DFT results

Pb3Si5 in Amm2 by AM05 => N(E) within ~0.2 eV of E_F 0.285 states/eV per atom
trigonal GePbCSn in #156 by rev-vdW-DF2 => N(E) within ~0.2 eV of E_F 0.307 states/eV per atom
monoclinic In6Sn in #12, (001) biaxial strain, ε = +0.75% by GGA-PBE (remark: doubtful: the k-mesh, or the interpolation on it, may be too coarse) => N(E) within ~0.2 eV of E_F 0.438 states/eV per atom
monoclinic ZrTiSe4 in #10, (100) biaxial strain, ε = +3% by DFT-LDA (remark: doubtful) => N(E) within ~0.2 eV of E_F 0.197 states/eV per atom
tetragonal SrAl4 in #139, ε_[001] = -1.5%, uniaxial by GGA-PBE => N(E) within ~0.2 eV of E_F 0.252 states/eV per atom, total energy per atom referenced to zero strain 1.749 meV per atom, axial stress under uniaxial loading (tensile positive) -1.643 GPa
rhombohedral HfTi2V2N5 in #166, ε_[0001] = -0.8%, uniaxial by GGA-PBEsol => N(E) within ~0.2 eV of E_F 0.497 states/eV per atom, total energy per atom referenced to zero strain 0.703 meV per atom, axial stress under uniaxial loading (tensile positive) -2.855 GPa
FeB-type titanium monosilicide in #62, uniaxially strained by +2% along [001], zero transverse strain by TPSS => N(E) within ~0.2 eV of E_F 0.317 states/eV per atom
monoclinic PtReSe4 in #10 by r2SCAN+rVV10 => N(E) within ~0.2 eV of E_F 0.542 states/eV per atom